{"formula": "OH/H-terminated Ge(100)-(2×1) (one of each per dimer, all OH on the same side of the dimer row)", "case": "Mg atom (in C5H5Mg; bonded to 5 C, and to 2 O of the surface) of the adsorbed product of the step O-H* + MgCp2 → O-Mg(C5H5)* + CpH, adsorbed at a surface density of 0.78 × 10¹⁴ per cm²", "xc": "r²SCAN+rVV10", "remark": "the product may have lower forms", "length of the shortest magnesium–carbon bond [Å]": 2.33, "longest Mg-C bond distance [Å]": 2.39, "shortest Mg–O bond length to the surface [Å]": 1.88, "longest Mg–O bond length to the surface [Å]": 2.04, "height z (z = 0 at the top heavy atom of the adsorbate-free surface) [Å]": 0.9}